Computed values

[rev-vdW-DF2] β-Si3N4(0001) with 6.0 NH2 and 6.0 NH per nm², band of the symmetric N-H stretch of weakly hydrogen-bonded NH2 bonded to Hf and Si (one mode per cell) at the reacting site after the step N-H* + HfCl4 → N-HfCl3* + HCl, 1.5 nm² cell (remark: not checked against measurements; the product may have lower forms): infrared intensity (per cell, field normal to the surface) = 0.2 km/mol
[rev-vdW-DF2] (101)-oriented alpha-cristobalite SiO2 with 4.9 Q3 Si-OH surface sites per nm², band of the Si-O stretch of OH bonded to Si (2 modes per cell) at the reacting site after the step Hf-O-H* + GaMe3 → Hf-O-GaMe2* + CH4 (earlier: HfCl4 binds at O-H and loses Cl as HCl, then H2O replaces the grafted group's Cl with OH, releasing HCl (three times)), A_cell = 1.6 nm² (remark: not checked against measurements; the product may have lower forms): infrared intensity (per cell, field normal to the surface) = 110 km/mol
[GGA-PBEsol] Si(110) surface with all other sites capped by H, band of the bend of SiH bonded to three Si (4 modes per cell) at the reacting site before the step Br* + H* → HBr(g) (at two bonded surface atoms (Ge-Br and Ge-H)), A_cell = 1.3 nm² (remark: not checked against measurements): infrared intensity (per cell, field normal to the surface) = 1.4 km/mol
[r²SCAN+rVV10] bare molybdenum (110) substrate, band of the rock of CH3 bonded to Si (mixed with the rock of CH3 bonded to Mo and Si; the lower in wavenumber of 2 such; one mode per cell) at the reacting site before the step F* + SiMe3* → SiMe3F (earlier: SiMe3F dissociates at its bond to F), A_cell = 1.1 nm² (remark: not checked against measurements): infrared intensity (per cell, field normal to the surface) = 1.2 km/mol
[r²SCAN+rVV10] bare copper (100) substrate, band of the rock of CH3 bonded to N (the 3rd highest in wavenumber of 4 such; one mode per cell) at the reacting site after the step SiMe3(NMe2) → SiMe3* + NMe2*, A_cell = 1.0 nm² (remark: not checked against measurements; the product may have lower forms): infrared intensity (per cell, field normal to the surface) = 0.0 km/mol
[GGA-PBEsol] Ge(110) surface with all other sites capped by H, band of the bend of GeH bonded to three Ge (2 modes per cell) beside the reacting site before the step SiH2Cl2(g) → SiHCl2* + H* (at two bonded surface atoms (bare Ge and bare Ge)), A_cell = 1.4 nm² (remark: not checked against measurements): infrared intensity (per cell, field normal to the surface) = 1.2 km/mol
[GGA-PBEsol] OH-terminated amorphous InGaZnO4 (6.9 OH nm⁻²), band of the rock of CH2 bonded to C and N (mixed with the rock of CH3 bonded to C; the lower in wavenumber of 2 such; 2 modes per cell) at the reacting site before the step O-SiH2(NEt2)* + H2O → O-SiH2(OH)* + HNEt2 (earlier: SiH2(NEt2)2 binds at O-H and loses NEt2 as HNEt2), A_cell = 1.2 nm² (remark: not checked against measurements; one small patch, and a learned potential made the glass; rough, from few k-points): infrared intensity (per cell, summed over both in-plane directions) = 17 km/mol
[GGA-PBEsol] OH-terminated amorphous HfO2 (6.7 OH nm⁻²), band of the Hf-O stretch of OH bonded to Hf (2 modes per cell), A_cell = 1.2 nm² (remark: not checked against measurements; one small patch, and a learned potential made the glass; rough, from few k-points): infrared intensity (per cell, summed over both in-plane directions) = 210 km/mol
[GGA-PBEsol] NH2/H-terminated AlN(10-10) (one NH2 on each surface Al, one H on each surface N), band of the scissor of NH2 bonded to Al (the higher in wavenumber of 2 such; 2 modes per cell) at the reacting site after the step N-H* + N-Hf(NH2)3* → (N)2Hf(NH2)2* + NH3 (earlier: HfCl4 binds at N-H and loses Cl as HCl, then NH3 replaces the grafted group's Cl with NH2, releasing HCl (three times)), A_cell = 0.9 nm² (remark: not checked against measurements; the product may have lower forms; rough, from few k-points): infrared intensity (per cell, summed over both in-plane directions) = 6.4 km/mol
[rev-vdW-DF2] bare Ru(0001), band of the Ru-C stretch of CH2 bonded to C and three Ru (mixed with the skeletal bend at Ru bonded to C and 9 Ru; one mode per cell) at the reacting site before the step Et* + H* → C2H6 (earlier: C2H6 dissociates at a bond to H), 1.0 nm² cell (remark: not checked against measurements): infrared intensity (per cell, field normal to the surface) = 0.2 km/mol
[GGA-PBEsol] H-terminated Si0.5Ge0.5(100)-(2×1) (one H per dimer atom), band of the bend of GeH bonded to Ge and two Si (2 modes per cell) at the reacting site before the step Si-H* + Hf(NMe2)4 → Si-Hf(NMe2)3* + HNMe2, A_cell = 1.2 nm² (remark: not checked against measurements; one random arrangement of the alloy): infrared intensity (per cell, field normal to the surface) = 0.4 km/mol
[GGA-PBEsol] hydroxyl-terminated hexagonal La2O3(0001) with a surface OH density of 10.0 nm⁻², band of the antisymmetric La-O stretch of O bonded to Hf and three La (mixed with the Hf-O stretch of OH bonded to Hf and two La; skeletal bend at La bonded to eight O; one mode per cell) at the reacting site after the step O-H* + HfCl4 → O-HfCl3* + HCl, A_cell = 1.2 nm² (remark: not checked against measurements; one of several forms of this termination; the product may have lower forms): infrared intensity (per cell, field normal to the surface) = 0.6 km/mol
[GGA-PBEsol] hydroxylated α-Al2O3(0001) slab bearing 15.3 bridging OH per square nanometer of surface, band of the Hf-O stretch of O bonded to two Al and Hf (mixed with the Al-O stretch of O bonded to two Al and Hf; one mode per cell) at the reacting site after the step O-H* + HfBr4 → O-HfBr3* + HBr, A_cell = 1.4 nm² (remark: not checked against measurements; the product may have lower forms): infrared intensity (per cell, field normal to the surface) = 120 km/mol
[GGA-PBEsol] pristine rutile TiO2(110) surface, band of the Mo-O stretch of O bonded to Mo (one mode per cell) at the reacting site after the step MoO2Cl2 → MoO2Cl* + Cl*, A_cell = 1.1 nm² (remark: not checked against measurements; the product may have lower forms): infrared intensity (per cell, field normal to the surface) = 70 km/mol